Computed values

## VSn$_2$S$_3$Se$_3$ [P3m1, no. 156], uniaxial strain ∥ [1$\bar{1}$00]: -3.6%, transverse dimensions constant
DFT (LDA) results
net moment: 0.11 μB/atom

## ordered GaTe$_{0.25}$Se$_{0.5}$S$_{0.25}$ [P3m1, no. 156]
PBE+D3(BJ) results
volume: 25.1 Å³/atom